{"formula": "TaPt2 intermetallic", "case": "(001) surface slab, roughly 10 Å in thickness, outermost Pt sites occupied by Ni", "xc": "BEEF-vdW", "WF [eV]": 4.69}
{"formula": "barium bismuth iodide Ba4BiI5", "sg": "Immm, No. 71", "xc": "r²SCAN+D4", "calculated max. energy gap near E_F [eV]": 1.529, "calculated energy gap between occupied and unoccupied states [eV]": 1.529}